Calculated properties

rhombohedral ordered Ta₀.₈Nb₀.₂Re (R3̄m), (101̄0) slab
functional: r²SCAN
surface energy per unit area: 3.61 J/m²

orthorhombic Cs₂Mn₂ZnAlAs₄ (C222), (010) slab
functional: r²SCAN
surface energy per unit area: 0.28 J/m²

orthorhombic Mn₂Fe₇Si₃ (Cmcm), (110) slab
functional: r²SCAN
remark: perhaps lowered by a distortion
surface energy per unit area: 2.38 J/m²

tetragonal (CO₂)(SO₂F₂) (P4₂cm), (201) slab
functional: r2SCAN+rVV10
surface energy per unit area: 0.11 J/m²

monoclinic Ca₄Cu₃Ga (Pm), (210) slab
functional: r²SCAN
surface energy per unit area: 0.74 J/m²

palmierite-type Ba₃Nb₂O₈, (112̄3) slab
functional: GGA-PBEsol
surface energy per unit area: 0.59 J/m²

triclinic CaHf₁₅O₃₁ (P1), (100) slab
functional: r²SCAN
surface energy per unit area: 1.40 J/m²

tetragonal NaCu₄Cd₂Ga₅ (P4/mbm), (310) slab
functional: r²SCAN
surface energy per unit area: 0.71 J/m²

Si4O5(PO4)2 (P1), (010) surface
functional: r2SCAN+rVV10
surface energy per unit area: 0.50 J/m²

orthorhombic TiVB₃ (Cmcm), (010) slab
functional: r²SCAN
surface energy per unit area: 2.75 J/m²

trigonal NaMgAlB₂₆C₆N₂₀ (P3), (0001) slab
functional: r²SCAN
surface energy per unit area: 0.12 J/m²

tetragonal CaCdHfS₄ (P4₁22), (100) slab
functional: r²SCAN
surface energy per unit area: 0.63 J/m²